DFT results

Within GGA-PBEsol, an Au atom occupying a Cr lattice site in L12 CrPt3 (12.5% Au) is found to have a unit cell dimension a of 3.873 angstrom, a doped-site bond distance d_avg, averaged over the 12 nearest neighbours of 2.798 angstrom and a relative change in volume per atom of 0.889 %.
Co2 Fe4 Mn3 Ni1 (Pmmm) was studied in MEAM (force field), where its volume equals 12 Å³/atom.
the Ba4 Bi1 O1 P1(100) surface (I4mm) (10.2 Å film) was studied in r2SCAN+rVV10, where its electron affinity equals 1.6 eV.
the Ag1 Al1(100) surface (P4/mmm) (4.3 Å film) was studied in GGA-PBEsol, where its mean density of states in a window of roughly ±0.2 eV centred on E_F equals 0.430 states/eV per atom.
A Bi atom occupying an Au lattice site in Au1 Pd2 Se3 (P-3m1) (1 in 6) was studied in DFT-LDA (remark: doubtful: it includes the strain energy of another functional's geometry), where its substitutional energy equals -1.1 eV.
A Co atom occupying a Cu lattice site (site 6 of 6) in Cu11 Sb3 (Pm) (1 in 22) was studied in PET-OMat-S (machine-learned potential), where its substitutional energy equals 0.5 eV.
the Heusler YCu2In(110) surface (4.6 Å film) was studied in r²SCAN, where its nearest-neighbor distance averaged over all atoms equals 2.724 angstrom, its film thickness t from the outermost nuclear positions equals 2.799 angstrom and its min. internuclear distance equals 2.702 angstrom.
Within HISS, the C2 In1 S1 Sc4(11-20) surface (P-6m2) (5.0 Å film) is found to have a work function φ of 3.4 eV.
the B1 Pt1(100) surface (I4/mmm) (3.8 Å film) was studied in GGA-PBEsol, where its surface energy equals 2.1 J/m^2.
A neutral O vacancy (5-fold site) in Ba6HfO8 (Fm-3m) (30-atom cell) was studied in HSE, where its calculated largest E_g near the Fermi energy equals 2.770 eV and its calculated highest occupied to lowest unoccupied eigenvalue gap equals 0.348 eV.
Fe2 K2 O5 Rb4 (Cm) was studied in r²SCAN, where its unit cell dimension a equals 6.980 angstrom, its b lattice parameter equals 11.57 angstrom and its c lattice constant equals 6.895 angstrom.
A neutral C vacancy (site 2 of 4) in C2 Ge2 Si3 (Cm) (42-atom cell) was studied in HSE, where its mean density of states in a window of roughly ±0.4 eV centred on E_F equals 0.101 states/eV per atom.
Within r2SCAN+rVV10, a neutral Bi vacancy in Bi1 Co2 Mg1 O6 (R3) (40-atom cell) is found to have a mean density of states in a window of roughly ±0.4 eV centred on E_F of 0.257 states/eV per atom, a spin polarization around the Fermi energy of -39.00 %, a net magnetic moment of the simulation cell (spin only) of 1.518 μ_B and a maximum spin magnetic moment on a single atom of 0.210 μ_B.
Within HSE, Au1 Ba1 Bi1 Pt1 Sb1 (P2_1/m) is found to have a mean density of states in a window of roughly ±0.2 eV centred on E_F of 0.307 states/eV per atom.
A neutral S interstitial in ordered Mg0.125Zn0.875S0.125Se0.875 (Cm) (32-atom cell, from the pure elements) was studied in HSE (remark: doubtful: it includes the strain energy of another functional's geometry), where its defect formation energy equals 2.0 eV.
Within DFT-LDA, a neutral Pt vacancy (14-fold site) in Ge4 Ni4 Pt3 (P3m1) (33-atom cell, from the pure elements) (remark: doubtful: it includes the strain energy of another functional's geometry) is found to have a defect formation energy of 1.0 eV.